Calculated properties

## Al7BN8 (space group Cm)
r2SCAN+rVV10 results
bulk modulus: 223 GPa

## LiMg<sub>2</sub>Hg<sub>2</sub>AlS<sub>6</sub> (space group P1)
r2SCAN+rVV10 results
volume: 22 Å³ per atom

## Ca<sub>3</sub>La<sub>2</sub>Si<sub>4</sub>B<sub>4</sub>O<sub>20</sub> (space group P-1)
HSE06 results
energy of formation: -3.0 eV per atom

## MnAuF9 (space group P-3)
r2SCAN+rVV10 results
calculated band gap: 1.4 eV

## 2H-MoTe2 (space group P63/mmc)
r²SCAN results
electronic permittivity by r2SCAN: 15.45
expt.: electronic permittivity 8.4 (2H, along c, 77 K, derived from reflectance at 1.6 um, liquid-nitrogen temperature)

## Ba3ZnOs2O9 (space group P-3m1)
r²SCAN results
volume: 13 Å³ per atom

## CuV<sub>3</sub>O<sub>9</sub> (copper vanadium oxide) (space group C2/c)
r²SCAN results
bulk modulus: 34 GPa

## BiInTe<sub>2</sub> (bismuth indium telluride) (space group R-3m)
r2SCAN+rVV10 results
volume: 33 Å³ per atom

## LuCuO<sub>2</sub> (lutetium copper oxide) (space group R-3m)
r²SCAN results
density: 7.76 g/cm³
energy above competing phases: 31 meV/atom
cohesive energy: 6.05 eV/atom

## Sc<sub>2</sub>VO<sub>5</sub> (scandium vanadium oxide) (space group P1)
r2SCAN+U results
shear modulus: 77 GPa
Young's modulus: 202 GPa

## Ba<sub>7</sub>CuAl<sub>17</sub>Se<sub>32</sub> (barium copper aluminum selenide) (space group P1), neutral vacancy on the Al sublattice (V<sub>Al</sub>)
r²SCAN results
remark: unsure
change of the net moment by a vacancy: 0.00 μB

## MgSc8(SH)6S10 (space group C2)
the study of doping limits (r2SCAN, against HSE06's band edges) results
p-type doping limit above the valence-band top: 0.96 eV
n-type doping limit below the conduction-band bottom: 1.23 eV
lower doping limit: 0.96 eV

## tetragonal spinel MgMn<sub>2</sub>O<sub>4</sub>
HSE06 results
calculated band gap: 3.2 eV

## CsSnCl<sub>3</sub> (cesium tin chloride) (space group Pnma)
r2SCAN+rVV10 results
net moment: 0.0 μB per atom

## NiIn<sub>3</sub>V<sub>4</sub>O<sub>16</sub> (nickel indium vanadium oxide) (space group P-1)
r2SCAN+U results
energy of formation: -2.1 eV per atom

## PdSn<sub>7</sub>Si<sub>16</sub>O<sub>48</sub> (space group P2), (10-2) surface plane
r²SCAN results
surface energy: 1.3 J/m²

## GaTaW8Se6S12 (space group P63/mmc)
HSE06 results
calculated least direct gap: 1.92 eV

## BaSc<sub>2</sub>Te<sub>4</sub> (barium scandium telluride) (space group Cmcm)
r²SCAN results
density: 5.39 g/cm³
energy above competing phases: 44 meV/atom
cohesive energy: 4.35 eV/atom

## intermetallic Fe<sub>2</sub>TaAl (space group P4/mmm)
HSE06 results
calculated band gap: 1.1 eV

## Mg<sub>4</sub>CrZn<sub>5</sub>Sn<sub>6</sub>As<sub>16</sub> (space group P-4)
r2SCAN+rVV10 results
bulk modulus: 59 GPa

## ordered Mg<sub>0.75</sub>Cd<sub>0.25</sub>S (space group Pm-3m), (210) surface plane
r2SCAN+rVV10 results
surface energy: 0.8 J/m²

## ordered Mg<sub>0.75</sub>Cd<sub>0.25</sub>O (space group Cmmm), (021) surface plane
the study of adsorption in HSE06+D4 (starting from r2SCAN's structures) results
adsorption energy of H by HSE06+D4: 0.69 eV

## In<sub>2</sub>Se<sub>5</sub> (indium selenide) (space group P2<sub>1</sub>2<sub>1</sub>2<sub>1</sub>)
r2SCAN+D4 results
calculated least direct gap: 1.41 eV

## NbNi<sub>6</sub>Si (niobium nickel silicide) (space group Pm-3m)
PBEsol results
density: 8.79 g/cm³
energy above competing phases: 53 meV/atom
states at Fermi level: 0.52 per eV per atom